Calculations on the reaction Si-H + H2S → Si-SH + H2 of one molecule with one Si-H bond in amorphous hydrogenated silicon carbonitride (a-SiCN:H) containing 39 at.% hydrogen (Si36N22C28H54 model) (at one 1.49 Å bond picked as typical, with the attacked Si bonded to H at 1.49, N at 1.73, N at 1.78 and C at 1.95 Å, and the leaving H to 1 Si) with PBE0-D3(BJ) on r2SCAN+rVV10 geometries (remark: the glass is a bond-switching model) yield a calculated E_LUMO − E_HOMO at Γ for the starting cell without the molecule of 5.49 eV, a calculated supercell band gap at Γ with the unreacted molecule nearby of 5.52 eV, a calculated supercell bandgap at the Γ point in the transition state of 5.31 eV and a calculated zone-center band gap of the reacted supercell of 5.53 eV.